monoclinic Li4O6SnTi (C2/m)
functional: DFT-r2SCAN
direction-averaged hole mass m_h (harmonic mean): 1.398 mₑ
frequency of the highest optical mode at Γ in the computed cell: 693.4 cm-1

monoclinic BrCl2HLi4 (P2/m)
functional: DFT-r2SCAN
remark: doubtful
direction-averaged hole mass m_h (harmonic mean): 1.972 mₑ

monoclinic Ge2InO7Sc (C2)
functional: DFT-r2SCAN
direction-averaged hole mass m_h (harmonic mean): 1.588 mₑ

cubic IrPTe (P2_13)
functional: SOGGA11
direction-averaged hole mass m_h (harmonic mean): 0.334 mₑ
VRH shear modulus G: 110.2 GPa
E_Hill: 275.9 GPa
c11: 379.3 GPa
c12: 88.23 GPa

triclinic La3LuS4SeTe (P1)
functional: DFT-PBEsol
remark: doubtful
direction-averaged hole mass m_h (harmonic mean): 1.019 mₑ

monoclinic Ca2PbSrTe4 (P2/m)
functional: DFT-r2SCAN
remark: doubtful
direction-averaged hole mass m_h (harmonic mean): 1.014 mₑ

Ag2ZnSiS2Te2 (C2)
functional: TM
direction-averaged hole mass m_h (harmonic mean): 0.855 mₑ

orthorhombic Be2Cd2SeTe3 (Fmm2)
functional: mBJ
direction-averaged hole mass m_h (harmonic mean): 0.369 mₑ